When a neutral S vacancy (site 1 of 7) in Mo2Re2S7Se (Pm) (24-atom cell) is calculated with r2SCAN+D3(BJ), the density of electronic states g(E) within roughly 0.4 eV on either side of the Fermi level is 0.351 states/eV per atom.
When ordered SrPd<sub>2</sub>P<sub>0.5</sub>Sb<sub>1.5</sub> (P-4m2) is calculated with HISS, the density of electronic states g(E) within roughly 0.4 eV on either side of the Fermi level is 0.389 states/eV per atom.
We ran HSE06 on a neutral Hg-on-Zn antisite defect (site 4 of 4) in Zn<sub>4</sub>Hg<sub>2</sub>STe<sub>5</sub> (Cm) (36 atoms/cell) and found that its theoretical largest eigenvalue gap in the neighborhood of the Fermi level is 1.024 eV and its theoretical energy of the lowest unoccupied state relative to the highest occupied state is 1.024 eV.
We ran r2SCAN+D3(BJ)-ATM on TiZr<sub>2</sub>Mg<sub>2</sub> (I4/mmm) and found that its average volume per atom is 21.4 Å³/atom.
We ran PBEsol on HfTl<sub>2</sub>Cl<sub>4</sub>I<sub>2</sub> (C2/m) and found that its aggregate shear-wave velocity V<sub>S</sub> is 0.947 km/s and its elastic Debye temperature θ<sub>D</sub> is 100.5 K.
When the Pd<sub>6</sub>LaTe<sub>2</sub>(100) surface (I4mm) (film thickness 4.1 Å) is calculated with PET-MAD-S 1.6 (machine-learned potential), the specific surface energy is 0.93 J/m².
When BiAgYb (P6<sub>3</sub>mc) is calculated with MS-PBEl (remark: doubtful), the density of electronic states g(E) within roughly 0.4 eV on either side of the Fermi level is 0.111 states/eV per atom.
When Ru<sub>3</sub>Nb<sub>2</sub>Ti (P-3m1) is calculated with SevenNet-l3i5 (machine-learned potential), the average volume per atom is 15.7 Å³/atom.
When Y substituting for Sc in ScCu2O4 (C2/c) (1 in 4) is calculated with r2SCAN, the unit cell dimension a is 7.607 Å, the b-axis length is 9.415 Å, the unit-cell edge length c is 5.446 Å, the average distance from the impurity site to the 8 nearest atoms is 2.357 Å and the atomic volume change ΔΩ/Ω<sub>0</sub> is 2.639 %.
We ran vdW-DF-cx on IrLaCa<sub>2</sub>Sr (P2/m) and found that its density of electronic states g(E) within roughly 0.4 eV on either side of the Fermi level is 0.688 states/eV per atom.
When a neutral Au vacancy in AuSr<sub>2</sub> (I4/mcm) (in the gold-rich limit, using a cell of 24 atoms) is calculated with r2SCAN+D4, the E<sub>f</sub> is 1.79 eV.
When Ca substituting for La (next to 8 Ge and 4 Pt) in La2PtGe3 (Pmm2) (1 in 8) is calculated with r2SCAN+SOC, the density of electronic states g(E) within roughly 0.4 eV on either side of the Fermi level is 0.396 states/eV per atom.
We ran MACE-MPA-0 (machine-learned potential) on Sc3NiZn2 (P2/m) and found that its average volume per atom is 17.7 Å³/atom.
When the Zn<sub>3</sub>Se<sub>2</sub>Te(010) surface (Cc) (film thickness 12.3 Å) is calculated with r2SCAN+D4, the E<sub>vac</sub> − E<sub>CBM</sub> is 3.55 eV.
When the SnPbSSe(10-10) surface (R-3m) (film thickness 6.0 Å) is calculated with rSCAN, the E<sub>vac</sub> − E<sub>CBM</sub> is 4.13 eV.
When the NiCuSbS<sub>3</sub>(001) surface (P2<sub>1</sub>2<sub>1</sub>2<sub>1</sub>) (film thickness 12.1 Å) is calculated with r2SCAN+rVV10, the E<sub>vac</sub> − E<sub>CBM</sub> is 4.60 eV.
When Cu<sub>8</sub>AgSe<sub>6</sub> (R-3) is calculated with HSE12s, the density of electronic states g(E) within roughly 0.4 eV on either side of the Fermi level is 0.417 states/eV per atom.
When In<sub>2</sub>Ti<sub>3</sub>Ta<sub>3</sub> (I4mm) is calculated with PBEsol, the bulk modulus K is 137 GPa.
We ran r2SCAN on Al<sub>4</sub>Cu<sub>2</sub>Nb<sub>3</sub> (C2/m) and found that its crystal density is 6.182 g/cm³, its ⟨d<sub>NN</sub>⟩ is 2.523 Å, its unit cell dimension a is 9.418 Å, its b-axis length is 4.228 Å, its unit-cell edge length c is 7.914 Å and its ∠(a, c) of the conventional cell is 118.9 deg.
We ran rigid-ion Morse (force field) on Ca<sub>2</sub>BaO<sub>3</sub> (P-3m1) and found that its average volume per atom is 15.6 Å³/atom.
We ran r2SCAN on ScMg<sub>4</sub>Ca<sub>3</sub> (P4/mmm) and found that its density of electronic states g(E) within roughly 0.2 eV on either side of the Fermi level is 0.844 states/eV per atom.
We ran rVV10 on substitutional Ti on the Sb site in tetradymite-type Sb<sub>2</sub>SeTe<sub>2</sub> (R-3m) (1 of 14 replaced) (remark: doubtful) and found that its substitution energy E<sub>sub</sub> is -1.35 eV.
We ran PBEsol on substitutional Pd on the Pt site in ZnPtIrMg (F-43m) (1 of 8 replaced) and found that its density of electronic states g(E) within roughly 0.4 eV on either side of the Fermi level is 0.297 states/eV per atom.
When substitutional In on the Ge site in ordered Sn<sub>0.125</sub>Ge<sub>0.125</sub>Si<sub>0.75</sub> (Pmm2) (1 of 4 replaced) is calculated with PET-MAD-S 1.6 (machine-learned potential), the substitution energy E<sub>sub</sub> is 0.88 eV.
We ran rev-vdW-DF2 on Ni<sub>2</sub>Ru<sub>2</sub>W (Fmm2) and found that its theoretical energy band gap is 0.00 eV.
We ran r2SCAN on a neutral Pt-on-Mg antisite defect in PtZr<sub>2</sub>Mg (P4mm) (32-atom simulation cell, with respect to the elemental phases) and found that its E<sub>f</sub> is -1.39 eV.
We ran HSE06 on As substituting for N (site 1 of 4) in Sr2TaN3 (C2/c) (1 in 12) and found that its theoretical largest eigenvalue gap in the neighborhood of the Fermi level is 2.933 eV and its theoretical energy of the lowest unoccupied state relative to the highest occupied state is 2.933 eV.
We ran SevenNet-0 (machine-learned potential) on CuAg<sub>8</sub> (C2/m) and found that its formation energy from the elements is 0.03 eV atom⁻¹.
We ran HSE06 on a 2D form of ordered InSe<sub>0.5</sub>S<sub>0.5</sub> and found that its E<sub>vac</sub> − E<sub>CBM</sub> is 4.21 eV.
When the AuPt<sub>5</sub>Ca<sub>6</sub>(001) surface (Immm) (film thickness 7.3 Å) is calculated with PBEsol (remark: doubtful), the density of electronic states g(E) within roughly 0.2 eV on either side of the Fermi level is 0.296 states/eV per atom.
When the Pt<sub>3</sub>Hf<sub>2</sub>Mg<sub>2</sub>(10-11) surface (R-3m) (film thickness 7.8 Å) is calculated with HSE06, the density of electronic states g(E) within roughly 0.2 eV on either side of the Fermi level is 0.372 states/eV per atom.
We ran PBEsol on the (100) surface of SrO2 (Cmcm) (10.3 Å film) and found that its theoretical smallest valence-to-conduction band gap at the same k-point is 2.542 eV.